DFT results

Q: What does r2SCAN+rVV10 give for Ag_n (n = 4) on O-precovered W(110) (½ ML O in threefold hollows, 2×1 periodicity) (putative global minimum, unreacted with the surface) (remark: this method missed its lab check; a larger cell may hold a lower, longer shape)?
A: The binding energy per atom against isolated adatoms (positive if bound) is 0.02 eV, the energy to detach one atom as an isolated adatom is -0.43 eV, the energy per atom relative to the bulk metal is 0.64 eV, the binding energy per atom against free atoms (positive if bound) is 2.53 eV and the energy to split into adsorbed clusters of 2 and 2 atoms is -0.39 eV.

Q: What does DFT-HSE06 give for V_O near the a-La2O3/a-HfO2 interface (a-HfO2 side, 4.1 Å from interface 2, site with 3 Hf nearest neighbors) (remark: one site in one model)?
A: The net spin moment (charge state -1) is 1 μB, the shortest distance across the vacancy, Hf-Hf (charge state -1) is 3.25 Å and the largest Hirshfeld spin of one atom, on Hf (charge state -1) is 0.22 μB.